First-principles data

Task: estimate the PBEsol with a finer k-mesh on r2SCAN+rVV10 geometries result for a wurtzite-type AlN(0001) capacitor with Co-terminated CoSi2(001) electrodes at zero bias (film thickness 8 cation planes, fluorite CoSi2 electrodes strained to the film, sharp interfaces, single domain) (remark: the same calculation in r2SCAN+rVV10 missed its lab check; an electrode reconstructed; includes any change in the interface's bonding).
Answer: n-type Schottky barrier for P away from the electrode relative to P toward it 1.27 eV

Task: estimate the LDA on r2SCAN+rVV10 geometries result for an MFM capacitor at V = 0 (film: Pca21 HfO2 (001), both electrodes: Pd (111)) (8 cation layers, mismatch taken up by straining the fcc Pd, abrupt interfaces, no domain walls, P = 0 taken at cubic fluorite) (remark: the same calculation in r2SCAN+rVV10 missed its lab check; the electrode is strained by up to 5.3%; an electrode reconstructed; includes any change in the interface's bonding).
Answer: n-type Schottky barrier for P away from the electrode relative to P toward it -0.37 eV

Q: What does TASK on r2SCAN+rVV10 geometries give for the Pt(111)/wz-AlN(0001)/Pt(111) heterostructure under short-circuit conditions (idealized single-domain stack with sharp interfaces, film of 6 cation planes, its in-plane lattice imposed on cubic close-packed Pt) (remark: the same calculation in r2SCAN+rVV10 missed its lab check; the film is so thin that its interfaces distort its middle; an electrode reconstructed; includes any change in the interface's bonding)?
A: The n-type Schottky barrier for P away from the electrode relative to P toward it is -0.04 eV.

Q: What does RPBE on r2SCAN+rVV10 geometries give for a shorted capacitor of tetragonal (P4mm) PbZr0.5Ti0.5O3 (001) between SrO-ended SrRuO3(001) electrodes (17 cation planes thick, ending in (Zr,Ti)O2, ordered alloy, cubic perovskite SrRuO3 strained to fit the film, abrupt single-domain model) (remark: the same calculation in r2SCAN+rVV10 missed its lab check; sensitive to spin; a band edge is near the Fermi level in r2SCAN+rVV10, so carriers may spill into the film; includes any change in the interface's bonding)?
A: The n-type Schottky barrier for P away from the electrode relative to P toward it is 1.86 eV.

Task: estimate the LDA on r2SCAN+rVV10 geometries result for a wurtzite-phase AlN(0001) capacitor with IrO2-terminated SrIrO3(001) top and bottom electrodes shorted together (8 cation planes thick, cubic perovskite SrIrO3 strained to fit the film, single domain) (remark: the same calculation in r2SCAN+rVV10 missed its lab check; an electrode reconstructed; an interface reacted; includes any change in the interface's bonding).
Answer: n-type Schottky barrier for P away from the electrode relative to P toward it 0.46 eV

Task: estimate the RPBE on r2SCAN+rVV10 geometries result for an MFM capacitor at V = 0 (film: Pca21 Hf0.5Zr0.5O2 (001), both electrodes: W (110)) (8 cation planes thick, ordered alloy, bcc W strained to fit the film, abrupt single-domain model, polarization counted from cubic fluorite, with 1/2 O removed for each outermost cation at its top interface, at the top electrode) (remark: the same calculation in r2SCAN+rVV10 missed its lab check; includes any change in the interface's bonding).
Answer: n-type Schottky barrier for P away from the electrode relative to P toward it 0.52 eV

Task: estimate the LDA on r2SCAN+rVV10 geometries result for a (001)-oriented SrRuO3/P4mm-BaTiO3/SrRuO3 heterostructure with SrO-terminated electrodes under short-circuit boundary conditions (single-domain TiO2-terminated slab, 13 cation layers thick, cubic perovskite SrRuO3 constrained to the slab's in-plane lattice, abrupt contacts) (remark: the same calculation in r2SCAN+rVV10 missed its lab check; a band edge may be pinned at the Fermi level; includes any change in the interface's bonding).
Answer: n-type Schottky barrier for P away from the electrode relative to P toward it 0.49 eV

Task: estimate the PBEsol on r2SCAN+rVV10 geometries result for a slab of Pca2_1 ZrO2(111) in contact on both sides with the (111) surface of short-circuited aluminum electrodes (6 cation layers, mismatch taken up by straining the fcc Al, abrupt interfaces, no domain walls, P = 0 taken at cubic fluorite) (remark: the same calculation in r2SCAN+rVV10 missed its lab check; includes any change in the interface's bonding).
Answer: n-type Schottky barrier for P away from the electrode relative to P toward it -0.11 eV